First-principles data

According to DFT (r2SCAN), the (310) facet of sodalite-type Ca4Al6O12S (I-43m, cubic) (remark: may be polar) has an E_surf of 1.55 J/m2.

At the DFT (r2SCAN) level, Li2Mg3Si2 (P2/m, monoclinic) shows a magnetic moment of 0.00 μ_B/atom.

At the DFT (r2SCAN) level, VCrC (P21212) (remark: the magnetic order is undecided) shows a magnetic moment of 0.00 μ_B/atom.

According to DFT (r2SCAN), NdCu4Si2 (P42/mnm, tetragonal) has a formation energy from the elements of -0.35 eV/atom.

At the DFT (r2SCAN) level, Zr3CAs (Cmcm, orthorhombic) shows a magnetic moment of 0.00 μ_B/atom.

At the DFT (r2SCAN) level, Mn2Fe (I4/mmm) shows a magnetic moment of 0.00 μ_B/atom.

At the hybrid DFT (HSE06) level, Mg5ZnO6 (C2/m) (remark: or more) shows a smallest HSE06 direct gap between the first and second conduction bands near the band edge of 3 eV.

According to DFT (r2SCAN), LiBa3Ru2O9 (Cmcm, orthorhombic) has a formation energy from the elements of -2.15 eV/atom.

According to r2SCAN+rVV10, the (0001) facet of H-phase Ti2CS has a work function φ of 5.26 eV.

According to r2SCAN+rVV10, Tb3GaTe2 (C2/m, monoclinic) has a rigidity modulus of 37 GPa and a Young's modulus of 92 GPa.

At the DFT (r2SCAN) level, Ga9Sb8N (P1, triclinic) shows a volume of 26.6 Å^3/atom.

According to DFT (r2SCAN), the (107) facet of CaSb2Se2F4 (I4/mmm, tetragonal) has an E_surf of 0.17 J/m2.

According to DD-r2SCANH with spin-orbit coupling, Cd4TeSe2S (I-42m, tetragonal) has a calculated Eg of 1.78 eV.

According to hybrid DFT (HSE06), AgZnGaSe3 (I-42d, tetragonal) has a magnetic moment of 0.00 μ_B/atom.

According to hybrid DFT (HSE06), MgHgCd2Se4 (I-42m, tetragonal) has a calculated Eg (direct) of 1.61 eV.

At the DFT (r2SCAN) level, dolomite calcium magnesium dicarbonate shows a D_calc of 2.88 g/cm3, a decomposition energy (negative if stable) of -6 meV atom⁻¹ and a cohesive energy per atom of 5.93 eV/atom. Experimentally, it has a density of 2.87 g/cm³ (dolomite, from specific gravity).

At the DFT (r2SCAN) level, ordered Ni3Sn0.5Si0.5 (P4/mmm, tetragonal) shows a rigidity modulus of 94 GPa and a Young's modulus of 246 GPa.

According to r2SCAN+rVV10, PbGe2I6 (P-31m, trigonal) has a formation energy from the elements of -0.44 eV/atom.

According to DFT (r2SCAN), ZrTaOs (Imma, orthorhombic) has a bulk modulus B of 216 GPa.

According to DFT (r2SCAN), MnP-type molybdenum monoarsenide has a magnetic moment of 0.00 μ_B/atom.

According to hybrid DFT (HSE06), Ba3Ta2O7 (I4/mmm, tetragonal) has a formation energy from the elements of -2.88 eV/atom.

At the DFT (r2SCAN) level, the (110) facet of Y2AgCd (P4/mmm, tetragonal) shows an E_surf of 1.07 J/m2.

At the DFT (r2SCAN) level, yttrium sulphate (Y2(SO4)3) (R-3c, rhombohedral) shows a magnetic moment of 0.00 μ_B/atom.

At the optB86b-vdW level, InSiSe3 (P-31m, trigonal) shows a D_calc of 5.03 g/cm3 and a decomposition energy (negative if stable) of -49 meV atom⁻¹.

According to r2SCAN+rVV10, elpasolite Cs2KGaF6 has a formation energy from the elements of -3.15 eV/atom.

According to DFT (r2SCAN), the (001) facet of Fe2Co3 (I4/mmm, tetragonal) has an E_surf of 2.82 J/m2.

At the DFT (r2SCAN) level, Ag2FeSnSe4 (Pmn21) shows a bulk modulus B of 51 GPa.

At the DFT (r2SCAN) level, the (001) facet of V5GeSi2 (Fmmm, orthorhombic) shows an E_surf of 2.42 J/m2.

According to DFT (r2SCAN), TiNb3Sn2C2 (P3m1, trigonal) has a magnetic moment of 0.00 μ_B/atom.

At the r2SCAN+D4 level, HgGa2Se2 (R-3m) shows a rigidity modulus of 13 GPa and a Young's modulus of 33 GPa.

At the DFT (r2SCAN) level, Ba5Sc6O14 (Cmc21, orthorhombic) shows a bulk modulus B of 63 GPa.

According to DFT (r2SCAN), the (150) facet of ordered MgSe0.8S0.2 (Cmc21, orthorhombic) has an IP of 6.45 eV.